Computed values

At the hybrid DFT (HSE06) level, La4Co2PdAuC2 (I4/mmm) (remark: doubtful: the cell and its end members may not have kept one structure) shows an enthalpy of mixing ΔH_mix from the P4/mmm end members La2CoPdC and La2CoAuC of -1.185 meV per atom.